DFT results

| crystal | symmetry | method | lattice parameter a [Å] |
|---|---|---|---|
| AgCuNiAl | F-43m | PBE | 6.015 |